Simulation summary

SnGe2Si4 (space group P1), Tl substituting for Sn (next to 1 Ge, 1 Si and 2 Sn), 1 in 4 by SCAN → electronic DOS in a window of about ±0.4 eV centered on the Fermi energy 0.052 states/eV per atom
niobium ruthenium germanide NbRuGe (space group P6̄m2), neutral Ru-on-Ge antisite defect, periodic cell with 36 atoms by HSE06 → electronic DOS in a window of about ±0.4 eV centered on the Fermi energy 0.467 states/eV per atom
Fe-Rh compound FeRh₄ (space group I4/mmm), neutral N in an interstitial position, periodic cell with 25 atoms by PBEsol (remark: not the ground state) → electronic DOS in a window of about ±0.4 eV centered on the Fermi energy 1.253 states/eV per atom, spin polarization P close to the Fermi level 3.01 %, total magnetic moment per cell 11.49 Bohr magnetons, largest atomic spin magnetic moment 2.444 Bohr magnetons
Hf-Zr-Ag compound HfZrAg₂ (space group Cmm2) by HSE06 → electronic DOS in a window of about ±0.4 eV centered on the Fermi energy 0.435 states/eV per atom
Mg-In-Al compound MgInAl (space group I4mm), neutral Al-on-Mg antisite defect, periodic cell with 27 atoms by PBEsol → electronic DOS in a window of about ±0.4 eV centered on the Fermi energy 0.454 states/eV per atom
C2 Nb4 S1 Sn1 (space group P6̄m2) by HSEsol → electronic DOS in a window of about ±0.4 eV centered on the Fermi energy 0.362 states/eV per atom
Sr-Rh-Au-Ga compound SrRhAuGa₂ (space group P4/nmm), neutral Sr vacancy, periodic cell with 30 atoms by r²SCAN → electronic DOS in a window of about ±0.4 eV centered on the Fermi energy 0.393 states/eV per atom
TaVMoRu (space group P4mm), neutral V-on-Ru antisite, 32-atom cell by TASK → electronic DOS in a window of about ±0.4 eV centered on the Fermi energy 0.519 states/eV per atom